VMo3N4 (space group No. 187), neutral point defect Vac_N (next to 3 Mo and 3 V), 32-atom cell, chemical potentials of the pure elements / DFT (r2SCAN) / ΔEf 2.9 eV
ZrTi2Ir (space group Ama2) / hybrid DFT (HSE06) / electronic DOS in a window of about ±0.4 eV centered on the Fermi energy 0.949 states/eV per atom
(11-20) Zr2Ni3CuGa2 surface (space group No. 156), 4.1 Å thick / DFT (PBEsol) / electronic DOS in a window of about ±0.2 eV centered on the Fermi energy 0.836 states/eV per atom
NiAu5, (100) slab, film thickness ca. 13 Å, Miller indices {100} in the underlying tetragonal lattice, Ag substitution at the outermost Au positions / rev-vdW-DF2 / work function 4.7 eV